First-principles data

Task: estimate the PBE result for Cu2Mn3MoC (Fd-3m, no. 227).
Answer: net magnetization 0.93 μB per atom